Computed values

Within RPA+rSE@PBEsol//r2SCAN+rVV10, PH3 adsorbed on α-cristobalite SiO2(101) with a mixed termination of 2.4 trimethylsiloxy and 2.4 OH nm⁻² (coverage 0.61 per nm², intact) (remark: not checked against measurements; one of several forms of this termination) is found to have an E_slab+ads − E_slab − E_ads,free of -0.33 eV.

Ti(OiPr)4 adsorbed on hydroxylated α-Al2O3(0001), with 15.3 bridging OH per nm² (coverage 0.73 per nm², intact) was studied in RPBE-D3//r2SCAN+rVV10 (remark: not checked against measurements), where its E_slab+ads − E_slab − E_ads,free equals -1.65 eV.

Within r2SCAN+rVV10, ClF3 on a free-standing MoS2 monolayer (coverage 0.72 per nm², intact) (remark: not checked against measurements) is found to have an E_slab+ads − E_slab − E_ads,free of -0.38 eV.

(3-dimethylaminopropyl)dimethylindium adsorbed on bare wurtzite ZnO(10-10) (coverage 0.75 per nm², intact) was studied in rev-vdW-DF2//r2SCAN+rVV10 (remark: not checked against measurements; partly dissociated, with a bond stretched by over 18%), where its E_slab+ads − E_slab − E_ads,free equals -1.92 eV.

SiCl3N(C(CH3)(NCH3))(CH3) adsorbed on Ru/Si-terminated CsCl-type RuSi(110) was studied in optB88-vdW//rev-vdW-DF2 (remark: the same calculation in rev-vdW-DF2 missed its lab check; an adsorbed state has a lower form, perhaps behind a barrier; a lower, chelated state may have been missed), where its chemisorption or physisorption energy (negative if bound) equals -0.73 eV and its ΔE_form against gas-phase CH4, NH3, SiH4, HCl and H2 equals 0.58 eV.

SiF2 adsorbed on Si-terminated IrSi(011) (axes b < a < c) was studied in RPBE//rev-vdW-DF2 (remark: the same calculation in rev-vdW-DF2 missed its lab check), where its chemisorption or physisorption energy (negative if bound) equals -2.31 eV and its formation energy relative to HF(g), SiH4(g) and H2(g) equals -3.20 eV.

Within CCSD(T)-corrected RPA+rSE//r2SCAN+rVV10, H-capped diamond(111) (one H on every first-layer C) with adsorbed SiH4 (coverage 1.14 per nm², intact) (remark: not checked against measurements) is found to have an E_slab+ads − E_slab − E_ads,free of -0.15 eV.

Within r2SCAN+rVV10//rev-vdW-DF2, SiBr3Cl adsorbed on Si-terminated tetragonal MoSi2(112) (remark: the same calculation in rev-vdW-DF2 missed its lab check) is found to have a chemisorption or physisorption energy (negative if bound) of -0.55 eV and a ΔEf [HCl(g)/SiH4(g)/HBr(g)/H2(g) reference] of -3.72 eV.